Calculated properties

[DFT (r2SCAN)] I-copper tungsten sulfide: ordinary index of refraction n_o (E ⊥ c) = 2.652, n_c = 2.204
[DFT (r2SCAN)] Cd₂SnSiP₄ in I4̄: ordinary index of refraction n_o (E ⊥ c) = 3.175, n_c = 3.180